First-principles data

trigonal TiTa2V3N6 [P3m1, trigonal] was studied in PBEsol+DMFT, where its largest long-lived d-shell local moment in the paramagnetic state equals 0.208 μB, its largest instantaneous d-electron local moment equals 1.681 μB and its quasiparticle mass enhancement factor m*/mb equals 1.231.

Within GGA-PBEsol, rhombohedral Ba3Sb2O8 [R-3m, rhombohedral] (remark: without LO-TO splitting) is found to have a highest optical phonon frequency at Γ of 750 cm-1.

Within GGA-PBEsol, hexagonal ordered Ba0.875Sr0.125O [P-6m2, hexagonal] is found to have a mean atomic volume of 19.5 A^3/atom.

orthorhombic Ti3VSi4 [Pmmm, orthorhombic] was studied in r²SCAN, where its average DOS within approximately ±0.2 eV of the Fermi level equals 0.586 states/eV per atom.

InGaTe2 [P4/mmm] (at 3 GPa) was studied in HSE, where its theoretical electronic band gap equals 0.00 eV.

Within r²SCAN, cubic ordered Mg0.75Cd0.25Se [P-43m, cubic] is found to have a mass per unit volume of 3.879 g/cm3, a mean nearest-neighbor separation of 2.582 Å, an a of 5.987 Å, a mean bond length at the Mg site for 4-fold coordination of 2.572 Å and a mean bond length at the Cd site for 4-fold coordination of 2.656 Å.

rhombohedral CsOsF6 [R-3m, rhombohedral] was studied in PBEsol+SOC, where its max. atomic spin moment ms equals 2.024 μB and its maximum absolute local orbital moment equals 0.146 μB.

hexagonal BaPdSb [P-6m2, hexagonal] was studied in HSE, where its average DOS within approximately ±0.2 eV of the Fermi level equals 0.428 states/eV per atom and its ⟨vF⟩ equals 6.570 10⁵ m/s.

tetragonal Pd2PtAl [P4/mmm, tetragonal] was studied in LAK, where its mean atomic volume equals 15.4 A^3/atom.

BaGa2Sb [P4mm] was studied in AM05, where its ρ0λ within the basal plane equals 23.44 10⁻¹⁶ Ω m² and its ρλ figure of merit for c-axis transport equals 199.6 10⁻¹⁶ Ω m².

Within vdW-DF, Ir2PdPtO8 [Immm] is found to have an average DOS within approximately ±0.4 eV of the Fermi level of 0.685 states/eV per atom.

Within HISS, trigonal Ta4NbVC3 [P3m1, trigonal] (remark: doubtful: the k-mesh, or the interpolation on it, may be too coarse) is found to have an average DOS within approximately ±0.2 eV of the Fermi level of 0.252 states/eV per atom.